First-principles data

When beta-Zn2P2O7 [C2/m] is calculated with DFT (PBEsol), the CBM effective mass is 0.41 m_0.
We ran DFT-LDA on a nanosheet of Sb$_{2}$Se$_{2}$Te (in-plane ε$_{xx}$ = ε$_{yy}$ = +1.6%) and found that its CBM effective mass is 0.10 m_0.
When ordered Sn$_{0.5}$Ge$_{0.5}$S$_{2}$ [#164] is calculated with optB86b-vdW, the CBM effective mass is 0.41 m_0.
We ran DFT (PBE) on GaCuSSe [#9] (at a pressure of 2 GPa) and found that its CBM effective mass is 0.10 m_0.
When monoclinic ZrO2 [P21/c] is calculated with GLLB-SC, the CBM effective mass is 1.59 m_0.
When FeKSe$_{2}$ [#15] (-1.5% equibiaxial strain in (001)) is calculated with DFT (PBEsol) (remark: doubtful: the gap is so narrow that the bands may be inverted), the CBM effective mass is 2.01 m_0.
When Zn$_{5}$CdS$_{6}$ [#156] (at a pressure of 0.5 GPa) is calculated with PBEsol+U, the CBM effective mass is 0.18 m_0.
When ordered Si$_{0.5}$Ge$_{0.5}$O$_{2}$ [#113] is calculated with DFT (r2SCAN), the CBM effective mass is 0.37 m_0.
When ordered In$_{0.5}$Ga$_{0.5}$N [#8] (ε = +1.6% along [100], all other strain components zero) is calculated with DFT (PBE) (remark: doubtful: the gap is so narrow that the bands may be inverted), the CBM effective mass is 0.04 m_0.
When ordered Hf$_{0.5}$Zr$_{0.5}$S$_{2}$ [#164] (ε = -2.4% along [1$\bar{1}$00], all other strain components zero) is calculated with DFT-LDA, the CBM effective mass is 0.46 m_0.
We ran GFN1-xTB (tight binding) on MoWS$_{2}$Se$_{2}$ [#8] (ε = +3.6% along [001], all other strain components zero) (remark: doubtful: it relaxed to a cell whose proportions differ from the given one's by over 8%) and found that its CBM effective mass is 0.90 m_0.
We ran DFT (PBEsol) on Al$_{2}$Ga$_{3}$P$_{4}$As [#8] (uniaxial strain ∥ [001]: +2%) (remark: doubtful) and found that its CBM effective mass is 0.35 m_0.
We ran WC on LiNa$_{5}$S$_{6}$ [#38] and found that its CBM effective mass is 0.33 m_0.
When AlGaRb$_{6}$O$_{6}$ [#8] (-1.2% equibiaxial strain in (001)) is calculated with DFT (PBE), the CBM effective mass is 0.37 m_0.
When InGaAl2O6 [R3] (-3% uniaxial strain along [11-20]) is calculated with DFT-LDA, the CBM effective mass is 0.32 m_0.
We ran DFT (PBE) on GeSi$_{5}$ [#156] ((0001) biaxial strain, ε$_{∥}$ = +2%, ε$_{⊥}$ = 0) (remark: doubtful) and found that its CBM effective mass is 0.31 m_0.
When Bi$_{2}$Ca$_{2}$O$_{5}$ [#14] is calculated with SCAN, the CBM effective mass is 0.87 m_0.
We ran PBEsol+D3 on ordered MgSe$_{0.75}$Te$_{0.25}$ [#156] and found that its CBM effective mass is 0.18 m_0.
When Sn$_{2}$CSiO$_{8}$ [#5] (+2% equibiaxial strain in (100)) is calculated with DFT (PBE), the CBM effective mass is 0.58 m_0.
We ran DFT (r2SCAN) on HfSn3O8 [Cmmm] and found that its CBM effective mass is 0.23 m_0.
We ran DFT (PBEsol) on YInAl2O6 [P-3m1] (on the lattice of ScInAl2O6) and found that its CBM effective mass is 0.43 m_0.
When a nanosheet of InSe (indium(II) selenide) (in-plane ε$_{xx}$ = ε$_{yy}$ = +1.5%) is calculated with MS2, the CBM effective mass is 0.19 m_0.
When Sn2GeSiO8 [Pmmm] (+1% biaxial strain in the (100) plane) is calculated with DFT (r2SCAN), the CBM effective mass is 0.25 m_0.
When MgPbSeTe [#160] is calculated with DFT (PBEsol), the CBM effective mass is 0.22 m_0.